HfZrO4 [Pc], N_O–La_Zr, polar orthorhombic phase, Hf and Zr in alternate (001) planes, charge +1, spin 1/2, on the O site with 2 Hf and 2 Zr at a mean 2.19 Å, about C1 symmetry, nucleus: Hf with 7 O at 1.99 to 2.45 Å and 1 N at 2.14 Å, 2.14 Å from the atom with the most spin by DD-PBE0 on HSE06 geometries => Voronoi spin population of the atom -0.004 electrons
Ge dangling bond (backed by two Si and one Ge) with added NH2 near the interface of SiO2 on relaxed Si0.5Ge0.5(001), 0.9 Å into the Si0.5Ge0.5 from interface 1 by HISS (remark: one site in one model; one charge is only metastable; a lower structure may be missing; the passivant also bonds to other atoms; its rebonding leaves an atom further out short of a bond; the same calculation in HSE06 missed its lab check) => (+2/+1) charge transition level above the VBM of Si0.5Ge0.5 -0.17 eV
otherwise clean AlN(10-10), reaction Cl* + H* → HCl(g) (recombinative desorption) at two top atoms that face each other across a trough (Al-Cl and N-H), 1.23 nm² cell by r²SCAN+rVV10 => ΔZPE (reactants → separated products) -0.14 eV
β-Si3N4(0001) with 6.0 NH2 and 6.0 NH per nm², reaction N-H* + SbCl3 → N-SbCl2* + HCl (first ligand exchange), 1.50 nm² cell by ωB97M-V//r²SCAN+rVV10 (remark: r2SCAN+rVV10 missed its lab check on barriers; a higher saddle may lie on the way; no saddle was found) => ΔE‡ (from the adsorbed state) 1.57 eV
baddeleyite-type HfO2, Cu_i–Sc_Hf, net spin 0 μB at charge +2 and 1 μB at charge +1 by HSE06 + one-dimensional multiphonon theory (remark: the host also self-traps holes; such values missed their lab check badly, and real capture can be far faster) => direct multiphonon hole capture cross-section at room temperature, charge state +1 2e-17 cm², direct multiphonon hole capture cross-section at 150 K, charge state +1 3e-18 cm², direct multiphonon hole capture cross-section at 450 K, charge state +1 4.2e-17 cm², direct multiphonon rate coefficient for hole capture at room temperature into the defect with initial charge q = +1 1.3e-10 cm³/s, apparent activation energy Eσ for hole capture at charge +1, from the cross-section near 300 K 0.06 eV
α-cristobalite SiO2(101) slab terminated by 2.4 Me3SiO and 2.4 OH groups per nm² of surface, N atom (in a molecule with no bond to the surface; bonded to H and 2 C) of intact adsorbed imidazole, coverage 0.61 per nm² by PBEsol ΔSCF on r²SCAN+rVV10 geometries (remark: not checked against measurements; one of several forms of this termination) => core-level N 1s binding-energy shift (relative to N bonded to H and 2 C in gaseous imidazole) -0.81 eV
O vacancy with added 2 H near the interface of SiO2 on Si0.75Ge0.25(001) strained to Si, 0.3 Å into the Si0.75Ge0.25 from interface 1 by HISS (remark: one site in one model; a metastable level in HSE06; the same calculation in HSE06 missed its lab check) => (+2/+1) charge transition level above the VBM of Si0.75Ge0.25 0.40 eV
hydroxylated (0001) surface of α-Al2O3 with a bridging OH density of 15.3 nm⁻², reaction O-H* + Sb(OEt)3 → O-Sb(OEt)2* + EtOH (first ligand exchange), 1.37 nm² cell by RPBE//r²SCAN+rVV10 (remark: r2SCAN+rVV10 missed its lab check on barriers) => forward barrier, highest climb from a minimum to a saddle point 0.81 eV, transition-state energy relative to the separated reactants 1.03 eV, reverse barrier (largest rise from a minimum to a saddle) 0.01 eV, overall activation energy, largest rise from any state to a later one, with desorption included 1.03 eV
bare Mo(110), N atom (bonded to 2 C and Ta, and to Mo of the surface; one of 3 alike) of intact adsorbed Ta(NMe2)5, coverage 0.89 per nm² by RPBE ΔSCF on r²SCAN+rVV10 geometries (remark: not checked against measurements; partly dissociated, with a bond stretched by over 18%; at best metastable, as a reacted form is lower) => core-level N 1s binding-energy shift (relative to N bonded to 2 C and Ta in gaseous Ta(NMe2)5, a mean over 5 such atoms, after adding the adsorbate-free surface's work function) 0.17 eV
a-In–Ga–Zn–O with cation ratio In:Ga:Zn = 2:1:3, Zn atom (bonded to 4 O; 3.32 Å from the defect) at an O vacancy (charge +2; the missing O was bonded to 3 In and 1 Zn; nearest metals In at 2.3 Å, In at 2.3 Å, In at 2.4 Å, Zn at 2.8 Å and Zn at 3.3 Å) by HSE06 on r²SCAN geometries (remark: such values missed their lab check; a learned potential made the glass) => ⁶⁷Zn quadrupolar coupling constant C_Q 29.4 MHz
Rh [Fm-3m], (111) cleavage with O occupying interstitial sites on the fracture plane, 4.0 O per nm² or 1 per 4 primitive cells of the plane, neutral cell, cut between atomic planes 2.19 Å apart by DFT-r2SCAN (remark: r2SCAN probably overstates the clean faces' magnetism) => rigid-body separation energy E_sep at a crack opening of 0.25 Å 0.384 J/m2, rigid-body separation energy E_sep at a crack opening of 0.38 Å 0.719 J/m2, rigid-body separation energy E_sep at a crack opening of 0.45 Å 0.903 J/m2, rigid-body separation energy E_sep at a crack opening of 0.65 Å 1.397 J/m2, rigid-body separation energy E_sep at a crack opening of 0.9 Å 1.898 J/m2, rigid-body separation energy E_sep at a crack opening of 1.4 Å 2.501 J/m2
amorphous SiO2 film on rutile-type SnO2(101), Si atom (bonded to 4 O at 1.60 to 1.61 Å; 5.2 Å into the amorphous SiO2 from the interface) in a stack by DFT-HSE06 (remark: one small model of the interface) => IAO partial charge on Si in the ground state 1.87 e
a-In–Ga–Zn–O with cation ratio In:Ga:Zn = 5:1:3, O atom (bonded to 3 In and 1 Zn; 3.28 Å from the defect) at an O vacancy holding one H (charge +1; as H on metal; the missing O was bonded to 2 In and 2 Zn; nearest metals Zn at 1.8 Å, In at 2.2 Å, In at 2.2 Å, Zn at 2.9 Å and Zn at 3.5 Å) by HSE06 on r²SCAN geometries (remark: such values missed their lab check; a learned potential made the glass) => ¹⁷O NMR quadrupolar coupling parameter C_Q 3.20 MHz
Ru2Al3 [I4/mmm], Ni impurity, rich limits set by the pure elements or spontaneous vacancies, ignoring other compounds by PBEsol on r²SCAN geometries (remark: the same calculation in r2SCAN missed its lab check; this route is in doubt) => activation energy for Ru-vacancy-mediated diffusion at equilibrium under Ru-rich conditions, referenced to the most stable site 5.48 eV, equilibrium activation energy Q for diffusion via Al vacancies in the Ru-rich limit, measured from its lowest-energy site 3.03 eV, equilibrium activation energy Q for diffusion via Ru vacancies in the Al-rich limit, measured from its lowest-energy site 3.80 eV, activation energy for Al-vacancy-mediated diffusion at equilibrium under Al-rich conditions, referenced to the most stable site 6.94 eV
antipolar orthorhombic (Pbca) ZrO2 with Se on 3.12% of the anion sites, stress-free, Zr32O62Se2 cell by r²SCAN+rVV10 (remark: not checked against measurements) => calculated Eg (counting any defect levels) 2.27 eV
OsAl [Pm-3m], Sb diffusing by the vacancy mechanism, on Al's site, paired with a vacancy of Al by PBEsol on r²SCAN geometries (remark: the same calculation in r2SCAN missed its lab check; an upper bound) => extrinsic diffusion activation energy (fixed vacancy concentration) 3.58 eV
wet-etch step in which HF in water breaks the Ga-P bond of the GaP cluster model Ga(OH)2(H2O)-PH2, 3 further explicit waters, etchant at 1 mol/L, direct path with no adduct by r²SCAN-D4/SMD//B3LYP-D4 (remark: this method missed its lab check; the metal has fewer neighbors than in many solids, so may react far more easily than its film; the metal may hold too few waters; ωB97M-V's barriers on metals are below measured ones) => Gibbs energy of activation at 25 °C taken as the largest increase from the reactants or any preceding minimum on or off the reaction path 63.1 kJ/mol, log10 of the Eyring rate constant per bond (s⁻¹) at 25 °C and 1 M etchant 1.7
AuAl [P21/m], V_Al–O_i, vacancy on the 2e Al site whose nearest neighbor is Au at 2.61 Å, cell with β = 92° by PBEsol + defect scattering theory (remark: not checked against measurements; only metastable, as the same atoms are lower as a pair) => isotropic average of the dilute-limit defect resistivity per at.% 27.8 μΩ cm per at.%
the reaction CH2NH2* → CH2* + NH2* on Al-terminated D023-ZrAl3(110) by harmonic transition-state theory on optB88-vdW//rev-vdW-DF2 (remark: the same calculation in rev-vdW-DF2 missed its lab check on barriers) => log10 kf(200 °C) in s⁻¹ -0.5, log10 kf(300 °C) in s⁻¹ 2.1, log10 kf(400 °C) in s⁻¹ 4.0, base-10 logarithm of the per-site reverse rate constant in s⁻¹ at 300 °C and unit coverages -9.9
rearranged hydroxylated h-La2O3(0001) (OH-terminated) + 6.7 adsorbed HCl/nm², 1.20 nm² cell by HSE06//r²SCAN+rVV10 (remark: a rebuilt layer, which a real surface needn't reach) => modification-induced vacuum level shift, measured against the potential deep inside the slab 2.03 eV
a-Al2SiO5, one Kr atom, at one cell's bottleneck, in a ring of 5 Al, 1 Si and 6 O atoms, centred 1.09 Å from the nearest atom of the undisturbed glass, closest contact Kr to Al 2.42 Å by rev-vdW-DF2 on r²SCAN+rVV10 geometries (remark: not checked against measurements; a learned potential made the glass; bonds of the glass change) => overall permeation barrier along the optimal minimum-energy path (MEP) through the glass, referenced to the isolated gas species 5.31 eV
ZnO, H_i–V_Zn, net spin 1 μB at charge 0 and 0 μB at charge -1 by DD-r²SCAN => total mass-weighted distortion ΔQ (0/-1) 2.85 amu^½ Å, largest atom displacement on changing charge state, 0/-1 0.18 Å
wurtzite AlN with 25% Ca and 25% Sn on the cation sublattice, stress-free, one quasi-random Al24Ca12Sn12N48 cell by r²SCAN+rVV10 => volume per cation 26.14 Å^3, c/a ratio 1.577, average internal cell parameter u, in units of c 0.3866
4H-SiC, N_i–Ti_Si, 4H polytype, charge +2, Cs symmetry, local vibrational mode: the only one, mainly a stretch of C-N by RPBE at r²SCAN's lattice => harmonic frequency 1508 cm-1
amorphous Ga-Zn oxide (Ga:Zn = 2:1), O atom (bonded to 3 Ga at 1.84 to 1.93 Å) (the higher in coupling of 2 such), defect-free, quenched sample 5 by DFT-r2SCAN (remark: such values missed their lab check; a learned potential made the glass) => ¹⁷O NMR quadrupolar coupling parameter C_Q 5.81 MHz, electric field gradient asymmetry parameter 0.40
initially bare Ta(110), after adsorbing 3.3 Cl per nm², 0.92 nm² cell by rev-vdW-DF2//r²SCAN+rVV10 (remark: r2SCAN+rVV10 missed its lab check on level shifts) => work function 4.51 eV, work function change upon surface modification -0.42 eV
bare Co(0001), C atom (bonded to 2 H and 2 C; one of 2 alike) of intact adsorbed BuOH, coverage 1.19 per nm² by r²SCAN on r²SCAN+rVV10 geometries (remark: the hole is probably overscreened in this small cell) => final-state partial charge on C from Bader analysis, including the charge of the core hole -1.10 e, change in adsorbate Bader electron population from the ground state to the core-hole state (overestimates electron transfer) 0.34
SiMe3Cl adsorbed on bare WC(0001), ending in W, coverage 1.14 per nm², intact by r²SCAN+rVV10 (remark: this method missed its lab check; at best metastable, as a reacted form is lower in r2SCAN+rVV10) => electronic adsorption energy ΔE_ads, exothermic negative -0.75 eV
amorphous Ga-Zn oxide (Ga:Zn = 1:1), O atom (bonded to 2 Ga and 2 Zn; 3.00 Å from the defect) at an O vacancy holding one H (charge +1; as H on metal; the missing O was bonded to 1 Ga and 2 Zn; nearest metals Zn at 2.0 Å, Ga at 2.1 Å, Zn at 2.3 Å, Ga at 2.9 Å and Ga at 3.2 Å) by DFT-r2SCAN (remark: not checked against measurements; a learned potential made the glass; without the cell's charged background, about 0.2 eV higher per unit of positive charge; with the core hole its sign may differ) => initial-state O 1s core-level binding energy shift relative to the O average in the defect-free film 0.62 eV, initial-state oxygen 1s core-electron binding energy minus that of the same atom without the defect 0.07 eV
one-layer-thick 2D WS2, one impact of a neutral 15 eV Ar atom, incident along the normal, on a line that passes 0.49 Å from S at the top and 1.42 Å from W 1.6 Å below the top, slab at 0 K, at the moment of the greatest force on the projectile by DFT-r2SCAN (remark: not checked against measurements; one trajectory, not a mean) => PE vs. resting slab + distant projectile 7.35 eV
monoclinic ZrO2 [P21/c], V_O–Mg_Zr, charge -1, spin 1/2, on the O site with 3 Zr at a mean 2.09 Å, about C1 symmetry, nucleus: Zr with 7 O at 2.06 to 2.27 Å, 3.4 Å from the atom with the most spin by DD-PBE0 on HSE06 geometries (remark: hardly checked against measurements for such a metal; much of the isotropic part may be the PAW potential's error; the isotropic part is numerically unsure by about 3 MHz; the orbital term is left out, and may be large; the isotropic part lacks core polarization) => a_iso(⁹¹Zr) -10.0 MHz
a-Si:H with 10 at.% H (H12Si108 model), reaction Si-H + HBr → Si-Br + H2 of one molecule with one Si-H bond, at one 1.5 Å bond picked for a low product, with the attacked Si bonded to 1 H and 3 Si, and the leaving H to 1 Si by r²SCAN on r²SCAN+rVV10 geometries (remark: barely checked against measurements; a learned potential made the glass; some cells of the glass have a lower form; probably about 0.2 eV too low, to judge by coupled cluster on molecules) => ETS (vs. free gas + empty glass) 1.30 eV